Computed values

short-circuited SrRuO3/PbTiO3/SrRuO3 (001) capacitor with a tetragonal P4mm film and RuO2-terminated electrodes, 17 cation planes thick, ending in PbO, cubic perovskite SrRuO3 strained to fit the film, abrupt single-domain model, with Ba in place of all the outermost cations at its top interface, polarized toward the top interface
functional: LDA on r2SCAN+rVV10 geometries
remark: the same calculation in HSE06 missed its lab check; carriers spilled into the film in r2SCAN+rVV10, so barriers and fields reflect a pinned band edge, not the interface
EC − EF at the interface that the polarisation points away from: 0.81 eV
electron barrier height for polarization directed toward the interface: -0.30 eV
hole barrier height for polarization directed away from the interface: 0.72 eV
p-type Schottky barrier with polarisation pointing towards the interface: 1.83 eV

a shorted capacitor of wurtzite AlN (0001) between W(110) electrodes, 8 cation planes thick, bcc W strained to fit the film, abrupt single-domain model
functional: LDA on r2SCAN+rVV10 geometries
remark: the same calculation in HSE06 missed its lab check
EC − EF at the interface that the polarisation points away from: 1.77 eV
electron barrier height for polarization directed toward the interface: 2.56 eV
hole barrier height for polarization directed away from the interface: 2.58 eV
p-type Schottky barrier with polarisation pointing towards the interface: 1.78 eV

short-circuited Mo(110)/Hf0.5Zr0.5O2(001)/Mo(110) capacitor with a polar Pca2_1 film, 8-cation-plane ordered alloy film, Mo (bcc) strained to match, abrupt contacts, up-polarized single-domain state, P vs. cubic fluorite, top contact with 1/2 added N per terminal cation
functional: r2SCAN+rVV10
remark: the same calculation in HSE06 missed its lab check
EC − EF at the interface that the polarisation points away from: 1.65 eV
electron barrier height for polarization directed toward the interface: 1.59 eV
hole barrier height for polarization directed away from the interface: 2.97 eV
p-type Schottky barrier with polarisation pointing towards the interface: 3.03 eV

a shorted capacitor of wurtzite Al0.67Sc0.33N (0001) between Ti-ended TiN(111) electrodes, 16 cation planes thick, ordered alloy with zigzag chains of the rarer cation, rock-salt TiN strained to fit the film, abrupt single-domain model
functional: r2SCAN+rVV10
remark: the same calculation in HSE06 missed its lab check; the electrode is strained by up to 5.6%
EC − EF at the interface that the polarisation points away from: 0.64 eV
electron barrier height for polarization directed toward the interface: 1.76 eV
hole barrier height for polarization directed away from the interface: 2.70 eV
p-type Schottky barrier with polarisation pointing towards the interface: 1.59 eV

polar Pca2_1 Hf0.5Zr0.5O2(001) slab between two NbN(110) electrodes held at the same potential, 8 cation layers, ordered alloy, rock-salt NbN strained to match the film, abrupt interfaces, single domain, polarization referenced to cubic fluorite
functional: PBEsol with a finer k-mesh on r2SCAN+rVV10 geometries
remark: the same calculation in HSE06 missed its lab check
EC − EF at the interface that the polarisation points away from: 1.57 eV
electron barrier height for polarization directed toward the interface: 0.33 eV
hole barrier height for polarization directed away from the interface: 2.46 eV
p-type Schottky barrier with polarisation pointing towards the interface: 3.70 eV

(001)-oriented polar orthorhombic Hf0.5Zr0.5O2 (space group Pca2_1) between short-circuited oxygen-terminated IrO2(100) electrodes, 8 cation planes thick, ordered alloy, rutile IrO2 strained to fit the film, abrupt single-domain model, polarization counted from cubic fluorite
functional: r2SCAN+rVV10
remark: the same calculation in HSE06 missed its lab check; the film became distorted at an interface
EC − EF at the interface that the polarisation points away from: 3.57 eV
electron barrier height for polarization directed toward the interface: 1.81 eV
hole barrier height for polarization directed away from the interface: 1.02 eV
p-type Schottky barrier with polarisation pointing towards the interface: 2.78 eV

MFM capacitor at 0 V (ferroelectric: Pca21 ZrO2 (111), both electrodes: W (111)), 6 cation layers in the film, W (bcc, Im-3m) strained to the film's in-plane lattice, sharp-interface monodomain model, P defined with respect to cubic fluorite
functional: r2SCAN+rVV10
remark: the same calculation in HSE06 missed its lab check; the electrode is strained by up to 7.2%
EC − EF at the interface that the polarisation points away from: 0.85 eV
electron barrier height for polarization directed toward the interface: 1.02 eV
hole barrier height for polarization directed away from the interface: 3.58 eV
p-type Schottky barrier with polarisation pointing towards the interface: 3.41 eV

a shorted capacitor of wurtzite AlN (0001) between SrO-ended SrNbO3(001) electrodes, 8 cation planes thick, cubic perovskite SrNbO3 strained to fit the film, abrupt single-domain model
functional: LDA on r2SCAN+rVV10 geometries
remark: the same calculation in HSE06 missed its lab check; the electrode is strained by up to 5.7%; an electrode reconstructed; sensitive to spin
EC − EF at the interface that the polarisation points away from: 3.45 eV
electron barrier height for polarization directed toward the interface: 0.52 eV
hole barrier height for polarization directed away from the interface: 0.77 eV
p-type Schottky barrier with polarisation pointing towards the interface: 3.69 eV

wurtzite-phase Ga0.67Sc0.33N(0001) layer between two platinum (111) contacts held at the same potential, film: 8 cation layers, single domain, alloy ordering: zigzag minority-cation chains, electrodes: FCC Pt strained to film, interfaces: abrupt
functional: r2SCAN+rVV10
remark: the same calculation in HSE06 missed its lab check
EC − EF at the interface that the polarisation points away from: 2.13 eV
electron barrier height for polarization directed toward the interface: 2.40 eV
hole barrier height for polarization directed away from the interface: 1.36 eV
p-type Schottky barrier with polarisation pointing towards the interface: 1.09 eV

short-circuited Pt(001)/BaTiO3(001)/Pt(001) capacitor with a tetragonal P4mm film, 9 cation planes thick, ending in BaO, fcc Pt strained to fit the film, abrupt single-domain model
functional: r2SCAN+rVV10
remark: the same calculation in HSE06 missed its lab check; the film is so thin that its interfaces distort its middle
EC − EF at the interface that the polarisation points away from: 0.61 eV
electron barrier height for polarization directed toward the interface: 0.87 eV
hole barrier height for polarization directed away from the interface: 1.63 eV
p-type Schottky barrier with polarisation pointing towards the interface: 1.37 eV

short-circuited Ru(0001)/Hf0.5Zr0.5O2(111)/Ru(0001) capacitor with a polar Pca2_1 film, 6 cation planes thick, ordered alloy, hcp Ru strained to fit the film, abrupt single-domain model, polarization counted from cubic fluorite, with 1/2 O removed for each outermost cation at its top interface, polarized toward the top interface
functional: RPBE on r2SCAN+rVV10 geometries
remark: the same calculation in HSE06 missed its lab check
EC − EF at the interface that the polarisation points away from: 1.56 eV
electron barrier height for polarization directed toward the interface: 1.41 eV
hole barrier height for polarization directed away from the interface: 2.57 eV
p-type Schottky barrier with polarisation pointing towards the interface: 2.72 eV

a shorted capacitor of tetragonal (P4mm) KNbO3 (001) between Ni-ended NiAl(001) electrodes, 17 cation planes thick, ending in KO, CsCl-type NiAl strained to fit the film, abrupt single-domain model
functional: PBEsol on r2SCAN+rVV10 geometries
remark: the same calculation in HSE06 missed its lab check; a band edge is near the Fermi level in r2SCAN+rVV10, so carriers may spill into the film
EC − EF at the interface that the polarisation points away from: 0.70 eV
electron barrier height for polarization directed toward the interface: -0.04 eV
hole barrier height for polarization directed away from the interface: 0.85 eV
p-type Schottky barrier with polarisation pointing towards the interface: 1.58 eV